DFT results

Task: estimate the optB88-vdW result for CoCu (P-6m2, #187) (in the CoPd lattice).
Answer: net spin moment 0.82 μB/atom

Q: What does GGA-PBEsol give for RbSn2PCl6 (P4/mmm, #123) (+2.4% isotropic strain within the (100) plane)?
A: The calculated bandgap is 0.00 eV.

Q: What does GGA-PBEsol give for ordered Zn1.5Cd0.5SnO4 (Pm, #6) (uniaxial strain ∥ [001]: -1.2%)?
A: The distance from cadmium to the furthest atom in its first coordination sphere is 2.300 Å and the ⟨ε⊥⟩ is 0.312 %.

Q: What does GGA-PBEsol give for ordered In0.5Al0.5As0.5P0.5 (Pmm2, #25) (uniaxial strain ∥ [100]: +1%)?
A: The calculated bandgap is 0.82 eV.